Calculated properties

Compound, Space group, System, Method, Remark, net spin magnetisation per cell [μB], Largest local magnetic moment (spin contribution) [μB]
ordered Hf0.25Zr0.25Ti0.5Se2, "Pmm2, #25", "In-for-Ti substitution (site 1 of 2), 1 in 4", vdW-DF-cx, doubtful, 0.001, 0.000
Ga2Al2GeO8, "Cm, #8", "neutral vacant Ga site (4-fold site), 26-atom cell", PBE+D3, -, 3, 0.420
ordered Si0.5Ge2.5N4, "Pm, #6", "neutral vacant N site (site 3 of 8), 28-atom cell", PBEsol, doubtful, 0.166, 0.019
zinc silicate, "I-42d, #122", "neutral vacant Si site, 28-atom cell", PBE+D3, -, 4, 0.863